compound & symmetry & case & theory & remark & result \\
\hline
intermetallic CoNi$_2$Cu$_3$Al$_6$ & Pm & +3% biaxial strain in the (001) plane & r2SCAN & doubtful & energy relative to the unstrained cell 15.76 meV/atom; mean in-plane stress, positive in tension 6.661 GPa \\
RbKN6 & I422 & - & LDA & - & computed band gap 4.04 eV \\
AlMnSb$_2$O$_8$ & Cmmm & - & HSE06 & - & largest spin moment on one atom 3.792 μB \\
rubidium copper nickel chloride Rb$_2$CuNiCl$_6$ & P$\bar{3}$m1 & - & HSE06 & - & largest spin moment on one atom 1.646 μB \\